DFT results

r²SCAN + T-matrix and Boltzmann transport gives a Co-for-Si substitution in zinc-blende Ge$_{0.5}$Si$_{0.5}$ (ordered model, neutral, 1 unpaired electron, 1e20 defects/cm³) (remark: this method missed its lab check; leaves out scattering by the defect's spin or reorientation; rough, as its electronic state depends on the k-points; the real, disordered material conducts heat much less well) a lattice thermal conductivity at 200 K of 39.2 W/(m K), a lattice thermal conductivity at 400 K of 25.7 W/(m K) and a lattice thermal conductivity at 600 K of 20.5 W/(m K).
HSE06 (partly with r²SCAN force constants) + T-matrix and Boltzmann transport gives an As interstitial in 4H-silicon carbide (4H polytype, neutral, 1 unpaired electron, 1e20 defects/cm³, averaged over directions) (remark: the same calculation in r2SCAN missed its lab check; leaves out scattering by the defect's spin or reorientation; from a small supercell, whose images affect the defect strongly) a lattice thermal conductivity at 200 K of 227 W/(m K), a lattice thermal conductivity at 400 K of 111 W/(m K) and a lattice thermal conductivity at 600 K of 78.4 W/(m K).
PBEsol (partly with r²SCAN force constants) + T-matrix and Boltzmann transport predicts that a Pb-for-Ga substitution in indium gallium zinc oxide (ZnInGaO$_{4}$) (R3m) (ordered model, charge +1, no free-carrier scattering, 1e20 defects/cm³, averaged over directions) (remark: the same calculation in r2SCAN missed its lab check on dopants that give free carriers; the defect's scattering is probably a little low; the real, disordered material conducts heat much less well) has a lattice thermal conductivity at 200 K of 27.0 W/(m K), a lattice thermal conductivity at 400 K of 12.9 W/(m K) and a lattice thermal conductivity at 600 K of 8.61 W/(m K).
HSE06 (partly with r²SCAN force constants) + T-matrix and Boltzmann transport predicts that a Pt interstitial in germanium (Ge) (neutral, 1e20 defects/cm³) (remark: the same calculation in r2SCAN missed its lab check; from a small supercell, whose images affect the defect strongly; rough, as an atom is too loosely held to be harmonic) has a lattice thermal conductivity at 200 K of 38.9 W/(m K), a lattice thermal conductivity at 400 K of 24.0 W/(m K) and a lattice thermal conductivity at 600 K of 17.7 W/(m K).